Computed values

Task: estimate the DFT-r2SCAN result for Y2Co5B2 (space group Cmcm).
Answer: states at the Fermi level 0.57 per eV per atom

Q: What does DFT-r2SCAN give for La₃Ru₂Sn₂ (space group Immm, #71)?
A: The states at the Fermi level is 0.69 per eV per atom.

Task: estimate the DFT-r2SCAN result for Pd₈Cu₂Au₃ (space group P2/m, #10).
Answer: states at the Fermi level 1.03 per eV per atom

Q: What does DFT-r2SCAN give for MgZn₂Ga₆ (space group C2/c, #15)?
A: The states at the Fermi level is 0.27 per eV per atom.

Task: estimate the DFT-r2SCAN result for Zr₃NiRhPtAl₃ (space group P-6, #174).
Answer: states at the Fermi level 0.43 per eV per atom

Q: What does DFT-r2SCAN give for ScInSn₂ (space group P4/mmm, #123)?
A: The states at the Fermi level is 0.53 per eV per atom.

Task: estimate the DFT-r2SCAN result for Sc₈Ni₃ (space group C2/m, #12).
Answer: states at the Fermi level 0.74 per eV per atom

Q: What does r²SCAN+rVV10 give for AuGeSb2 (space group I-42d)?
A: The states at the Fermi level is 0.42 per eV per atom.